Computed values

1. Al2Ru [No. 47]: DFT-LDA density of states within about 0.2 eV of the Fermi energy 0.191 states/eV per atom
2. Zr2SSeTe2 [No. 156], uniaxial strain ε = -0.8% along [11-20]: HSE12s+SOC density of states within about 0.2 eV of the Fermi energy 0.229 states/eV per atom
3. Rh3Al [No. 221]: HSEsol+SOC density of states within about 0.2 eV of the Fermi energy 0.540 states/eV per atom, mean Fermi speed 4.850 10⁵ m/s
4. WHfS4 [No. 187]: DFT-LDA density of states within about 0.2 eV of the Fermi energy 0.216 states/eV per atom
5. Cu8Co [I4/mmm], on the lattice of Cu8Al: optPBE-vdW density of states within about 0.2 eV of the Fermi energy 0.602 states/eV per atom, spin polarization ratio near the Fermi energy -49.81 %, largest on-site spin moment 1.388 μB
6. Ag2InSnSb2 [No. 160], uniaxial strain ε = -1.5% along [0001]: r2SCAN meta-GGA density of states within about 0.2 eV of the Fermi energy 0.361 states/eV per atom, E_strained − E_unstrained 0.583 meV atom⁻¹, axial stress under uniaxial loading (tensile positive) -0.521 GPa
7. Y4MgAg [No. 123]: r2SCAN+SOC density of states within about 0.2 eV of the Fermi energy 1.592 states/eV per atom
8. MgScPtAg [No. 216]: DFT (PBEsol) density of states within about 0.2 eV of the Fermi energy 0.569 states/eV per atom, mean Fermi speed 6.162 10⁵ m/s, Voigt–Reuss–Hill shear modulus 38.42 GPa, isotropic Young's modulus in the Voigt–Reuss–Hill (VRH) scheme 103.5 GPa, C11 141.5 GPa, C12 98.44 GPa
9. CaIrSn [P4/nmm], +1.5% biaxial strain in the (001) plane: HSE06 hybrid DFT density of states within about 0.2 eV of the Fermi energy 0.371 states/eV per atom, E_strained − E_unstrained 5.788 meV atom⁻¹, direction-averaged in-plane stress σip (positive for tension) 2.601 GPa
10. CuAl4Si [No. 166]: DFT (PBEsol) density of states within about 0.2 eV of the Fermi energy 0.307 states/eV per atom
11. In4BSb5 [No. 160]: r2SCAN+SOC density of states within about 0.2 eV of the Fermi energy 0.069 states/eV per atom
12. Y2PdAg [No. 123], +2% biaxial strain in (110), no Poisson relaxation: r2SCAN meta-GGA density of states within about 0.2 eV of the Fermi energy 0.741 states/eV per atom, direction-averaged in-plane stress σip (positive for tension) 3.211 GPa
13. Sc2HfP2 [No. 71]: r2SCAN meta-GGA density of states within about 0.2 eV of the Fermi energy 0.582 states/eV per atom
14. D022 VAl3, under +4.5% shear between [100] and [001]: r2SCAN+rVV10 density of states within about 0.2 eV of the Fermi energy 0.216 states/eV per atom, mean Fermi speed 2.028 10⁵ m/s
15. BaAu2P4 [Immm], on the lattice of BaNi2P4: rMS-RPBEl density of states within about 0.2 eV of the Fermi energy 0.291 states/eV per atom
16. La4CS2 [No. 65]: r2SCAN meta-GGA density of states within about 0.2 eV of the Fermi energy 0.629 states/eV per atom